Calculations on tetragonal Ag4CuAu3Bi4 [I-42m] (on the lattice of Ag4CuAu3Sb4) with MS-B86bl yield a density of states within about 0.4 eV of the Fermi energy of 0.293 states/eV per atom.
With GGA-PBEsol, we obtain for orthorhombic ordered RbTa0.5Nb0.5O3 [Imm2] an average electron effective mass of 0.49 m0.
With HISS, we obtain for Tl3VSe4 [I-43m] (+4.5% biaxial strain in the (111) plane) a calculated VBM–CBM gap of 2.48 eV.
Calculations on trigonal Al3P2Sb [P3m1] (-1.6% uniaxial strain along [11-20]) with mBEEF yield a calculated VBM–CBM gap of 0.57 eV.
With SCAN, we obtain for rhombohedral KNa2Au3P2 [R-3m] an average volume per atom of 22.8 A^3/atom.
Calculations on cubic perovskite RbCaBr3 with HSE06 yield a calculated VBM–CBM gap of 5.23 eV.
Calculations on Ga4P3As [R-3m] with HSE12s yield a density of states within about 0.2 eV of the Fermi energy of 0.346 states/eV per atom.
Calculations on monoclinic AgMnO2 [C2/m] (+2% biaxial strain in the (100) plane, other dimensions held) with HISS (remark: not the ground state) yield a magnetization M of 1.00 μB/atom.
With SevenNet-l3i5+D3(BJ) (machine-learned potential), we obtain for orthorhombic Ag2O3 [Fdd2] (+3% uniaxial strain along [001]) a lowest zone-centre optic mode frequency (negative when imaginary) of 92.86 1/cm.
With SevenNet-l3i5 (machine-learned potential), we obtain for tetragonal MgCa4O5 [I4/m] a bulk modulus B0 of 106 GPa.
With BEEF-vdW, we obtain for TiCr2Mn [F-43m] an average volume per atom of 12.3 A^3/atom.
Calculations on Zr3PbO8 [P-43m] with r²SCAN yield a calculated minimum vertical band gap of 2.933 eV.